{"compound": "Cs4In4O7", "space_group": "C2", "method": "DFT (r2SCAN)", "electronic dielectric permittivity ε_el (r2SCAN meta-GGA)": 3.97}
{"compound": "ZrSeS2", "space_group": "P21/m", "method": "DFT (r2SCAN)", "electronic dielectric permittivity ε_el (r2SCAN meta-GGA)": 8.20}
{"compound": "Hf(CN2)2", "space_group": "Pbcn", "method": "DFT (r2SCAN)", "electronic dielectric permittivity ε_el (r2SCAN meta-GGA)": 4.29}
{"compound": "ordered Mg0.5Zn0.5S", "space_group": "I-42d", "method": "DFT (r2SCAN)", "electronic dielectric permittivity ε_el (r2SCAN meta-GGA)": 4.50}
{"compound": "ZnAl2S4", "space_group": "Fd-3m", "method": "DFT (r2SCAN)", "electronic dielectric permittivity ε_el (r2SCAN meta-GGA)": 5.80}
{"compound": "MgGeP2", "space_group": "P-4m2", "method": "DFT (r2SCAN)", "electronic dielectric permittivity ε_el (r2SCAN meta-GGA)": 8.89}
{"compound": "DyHfN2I", "space_group": "P3m1", "method": "DFT (r2SCAN)", "electronic dielectric permittivity ε_el (r2SCAN meta-GGA)": 6.31}
{"compound": "wurtzite-stannite Cu2CdGeS4", "space_group": "Pmn21", "method": "DFT (r2SCAN)", "electronic dielectric permittivity ε_el (r2SCAN meta-GGA)": 7.82}
{"compound": "LiCaCuGeS4", "space_group": "Pc", "method": "DFT (r2SCAN)", "electronic dielectric permittivity ε_el (r2SCAN meta-GGA)": 5.37}
{"compound": "CaSiN2", "space_group": "I-42d", "method": "DFT (r2SCAN)", "electronic dielectric permittivity ε_el (r2SCAN meta-GGA)": 4.64}
{"compound": "Ba7Cd2Zn4Hf4O21", "space_group": "Cm", "method": "DFT (r2SCAN)", "electronic dielectric permittivity ε_el (r2SCAN meta-GGA)": 4.01}
{"compound": "BiAl2S4", "space_group": "P4/nnc", "method": "DFT (r2SCAN)", "electronic dielectric permittivity ε_el (r2SCAN meta-GGA)": 5.72}
{"compound": "ordered Ge0.5Si0.5N", "space_group": "Pna21", "method": "DFT (r2SCAN)", "electronic dielectric permittivity ε_el (r2SCAN meta-GGA)": 5.10}
{"compound": "Sr3TiGeO7", "space_group": "I4mm", "method": "DFT (r2SCAN)", "electronic dielectric permittivity ε_el (r2SCAN meta-GGA)": 4.39}
{"compound": "Ca7Ge4Cl28", "space_group": "P-1", "method": "DFT (r2SCAN)", "electronic dielectric permittivity ε_el (r2SCAN meta-GGA)": 2.58}
{"compound": "Fe7Ga5Al19", "space_group": "R3", "method": "DFT (r2SCAN)", "electronic dielectric permittivity ε_el (r2SCAN meta-GGA)": 31.85}
{"compound": "FER-type zeolite SiO2", "space_group": "Immm", "method": "DFT (r2SCAN)", "electronic dielectric permittivity ε_el (r2SCAN meta-GGA)": 1.88, "measured": "SiO2 (α-quartz, P3121): electronic permittivity = 2.4"}
{"compound": "Ge4Si5O18", "space_group": "C2", "method": "DFT (r2SCAN)", "electronic dielectric permittivity ε_el (r2SCAN meta-GGA)": 2.62}
{"compound": "ordered ZrSe2.5S0.5", "space_group": "Pm", "method": "DFT (r2SCAN)", "electronic dielectric permittivity ε_el (r2SCAN meta-GGA)": 9.10}
{"compound": "RaTiO3", "space_group": "R3m", "method": "DFT (r2SCAN)", "electronic dielectric permittivity ε_el (r2SCAN meta-GGA)": 4.89}
{"compound": "La4As2O4S5", "space_group": "P1", "method": "DFT (r2SCAN)", "electronic dielectric permittivity ε_el (r2SCAN meta-GGA)": 7.00}
{"compound": "K2SnSi3O9·H2O", "space_group": "P212121", "method": "DFT (r2SCAN)", "electronic dielectric permittivity ε_el (r2SCAN meta-GGA)": 2.49}
{"compound": "KMgPO4", "space_group": "P21", "method": "DFT (r2SCAN)", "electronic dielectric permittivity ε_el (r2SCAN meta-GGA)": 2.29}
{"compound": "SnW2O8", "space_group": "P2/c", "method": "DFT (r2SCAN)", "electronic dielectric permittivity ε_el (r2SCAN meta-GGA)": 4.35}